Calculated properties

Q: What does r²SCAN-L give for TiTaCo5Pt (Pmm2, no. 25)?
A: The N(E) within ~0.4 eV of E_F is 0.946 states/eV per atom.